Simulation summary

Task: estimate the r²SCAN+rVV10 result for the reaction C=C + NH3 → C(NH2)-CH of one molecule with one C=C bond in hydrogenated amorphous carbon (a-C:H) with 36% H (modelled as C96H54) (at one 1.36 Å bond picked for a low transition state, with the attacked C bonded to 3 C, and the double bond's other C to 3 C at angles of 117° and 124° to the bond, with the molecule beside it, before it reacts) (remark: the glass is a bond-switching model).
Answer: Bader charge on C at the site of attack -0.06 e, atoms-in-molecules charge of the double bond's other C 0.01 e, Bader charge of the nitrogen from the molecule -1.19 e and Bader charge of the transferred hydrogen 0.41 e